Calculated properties

Task: estimate the r²SCAN result for the (100) surface of WMoSi4 (space group Cmmm) (9.1 Å film).
Answer: workfunction 4.24 eV

Q: What does PBE give for GeHf4SnN8 (space group Pm) (remark: doubtful: the cell and its end members may not have kept one structure)?
A: The E_mix (ref. GeSn5N8 and GeHf5N8, both Pm) is 4.635 meV atom⁻¹.